r2SCAN+rVV10 gives AcTa2O6 (space group #65) a formation energy of -3.3 eV/atom.
r2SCAN+rVV10 predicts that Ge3SiH4 (space group P3m1) has a formation energy of 0.1 eV/atom.
DFT-r2SCAN predicts that TaBeSi (space group #194) has a formation energy of -0.3 eV/atom.
DFT-r2SCAN gives ScTi2B2N2 (space group P63/mmc) a formation energy of -1.6 eV/atom.